DFT results

ilmenite-type ZnSnO3 in R-3; PBE; energy relative to the R32 structure: -7.11 meV/atom